Calculated properties

When Sc2OsZn (space group P4/mmm, tetragonal) is calculated with DFT (r2SCAN), the (ρλ)_max (worst transport axis) is 13.9 ×10⁻¹⁶ Ω m².